Computed values

Within RPBE + Boltzmann transport with electron-phonon scattering, face-centered cubic aluminium is found to have a phonon-limited electrical resistivity at 295 K of 2.55 μΩ·cm and an electron mean free path λ at 295 K, from the ρλ product and the phonon-limited resistivity of 20.0 nm.

Within r2SCAN + Boltzmann transport with electron-phonon scattering, Zr2Zn in I4/mmm (remark: this method missed its lab check; the lattice has imaginary phonons at 295 K in one or more functionals) is found to have an electron-phonon resistivity at 295 K along [100] of 49.3 μΩ·cm, a ρ_ph along the c axis at 295 K of 79.1 μΩ·cm, a phonon-limited ρ (295 K, from direction-averaged σ) of 56.4 μΩ·cm and an electron mean free path λ at 295 K, from the ρλ product and the phonon-limited resistivity of 2.09 nm.

Within r2SCAN + SOC + Boltzmann transport, MgZn2-type CdCu2 (remark: the same calculation in r2SCAN missed its lab check) is found to have an electron-phonon resistivity at 295 K along [100] of 6.40 μΩ·cm, a ρ_ph along the c axis at 295 K of 8.33 μΩ·cm and a ρ_ph,avg at 295 K (average over directions) of 6.93 μΩ·cm.

alpha-BiLi was studied in RPBE + Boltzmann transport (remark: the same calculation in r2SCAN missed its lab check), where its electron-phonon resistivity at 295 K along [100] equals 10.4 μΩ·cm, its ρ_ph along the c axis at 295 K equals 23.6 μΩ·cm and its ρ_ph,avg at 295 K (average over directions) equals 12.8 μΩ·cm.

NaCl-type yttrium monoselenide was studied in PBEsol + Boltzmann transport with electron-phonon scattering (remark: the same calculation in r2SCAN missed its lab check; the lattice has imaginary phonons at 295 K in one or more functionals; the phonons aren't converged), where its phonon-limited electrical resistivity at 295 K equals 27.8 μΩ·cm and its electron mean free path λ at 295 K, from the ρλ product and the phonon-limited resistivity equals 3.75 nm.

AlLi2Rh in F-43m, no. 216 was studied in PBEsol + Boltzmann transport (remark: the same calculation in r2SCAN missed its lab check), where its phonon-limited electrical resistivity at 295 K equals 7.03 μΩ·cm, its phonon-limited electrical resistivity at 373 K equals 9.23 μΩ·cm and its phonon-limited electrical resistivity at 673 K equals 17.5 μΩ·cm.

LiCu2Ge in Fm-3m was studied in RPBE + Boltzmann transport (remark: the same calculation in r2SCAN missed its lab check), where its phonon-limited electrical resistivity at 295 K equals 8.41 μΩ·cm, its phonon-limited electrical resistivity at 373 K equals 10.8 μΩ·cm and its phonon-limited electrical resistivity at 673 K equals 19.8 μΩ·cm.

fcc elemental lead was studied in RPBE + Boltzmann transport (remark: the lattice has imaginary phonons at 295 K in one or more functionals), where its phonon-limited electrical resistivity at 295 K equals 15.8 μΩ·cm, its phonon-limited electrical resistivity at 373 K equals 20.0 μΩ·cm and its phonon-limited electrical resistivity at 673 K equals 36.2 μΩ·cm.

Within RPBE + Boltzmann transport, Ni3Si in Pm-3m (remark: the same calculation in r2SCAN missed its lab check) is found to have a phonon-limited electrical resistivity at 295 K of 43.3 μΩ·cm, a phonon-limited electrical resistivity at 373 K of 49.5 μΩ·cm and a phonon-limited electrical resistivity at 673 K of 66.0 μΩ·cm.

Within PBEsol + Boltzmann transport, Cu3Au-type HfIr3 (remark: the same calculation in r2SCAN missed its lab check) is found to have a phonon-limited electrical resistivity at 295 K of 10.6 μΩ·cm, a phonon-limited electrical resistivity at 373 K of 13.4 μΩ·cm and a phonon-limited electrical resistivity at 673 K of 23.8 μΩ·cm.

half-Heusler AuPbY was studied in r2SCAN + Boltzmann transport with electron-phonon scattering (remark: this method missed its lab check; it has a gap, or nearly one, in some functional, so may be no metal; may not be converged), where its phonon-limited electrical resistivity at 295 K equals 169 μΩ·cm and its electron mean free path λ at 295 K, from the ρλ product and the phonon-limited resistivity equals 71.0 nm.

Within PBEsol + Boltzmann transport, half-Heusler MgNiSb (remark: the same calculation in r2SCAN missed its lab check) is found to have a phonon-limited electrical resistivity at 295 K of 7.96 μΩ·cm, a phonon-limited electrical resistivity at 373 K of 10.3 μΩ·cm and a phonon-limited electrical resistivity at 673 K of 18.9 μΩ·cm.

Within r2SCAN + Boltzmann transport with electron-phonon scattering, fluorite-type PtSn2 in Fm-3m (remark: this method missed its lab check) is found to have a phonon-limited electrical resistivity at 295 K of 11.6 μΩ·cm and an electron mean free path λ at 295 K, from the ρλ product and the phonon-limited resistivity of 12.6 nm.

Within r2SCAN + SOC + Boltzmann transport, Li2PtGa in F-43m (remark: the same calculation in r2SCAN missed its lab check) is found to have a phonon-limited electrical resistivity at 295 K of 9.02 μΩ·cm, a phonon-limited electrical resistivity at 373 K of 11.7 μΩ·cm and a phonon-limited electrical resistivity at 673 K of 21.5 μΩ·cm.

CaNi2Si in P63/mmc was studied in r2SCAN + Boltzmann transport (remark: this method missed its lab check), where its electron-phonon resistivity at 295 K along [100] equals 8.27 μΩ·cm, its ρ_ph along the c axis at 295 K equals 48.0 μΩ·cm and its ρ_ph,avg at 295 K (average over directions) equals 11.4 μΩ·cm.

AuGaLi2 in F-43m, no. 216 was studied in r2SCAN + SOC + Boltzmann transport (remark: the same calculation in r2SCAN missed its lab check), where its phonon-limited electrical resistivity at 295 K equals 8.99 μΩ·cm, its phonon-limited electrical resistivity at 373 K equals 11.6 μΩ·cm and its phonon-limited electrical resistivity at 673 K equals 21.5 μΩ·cm.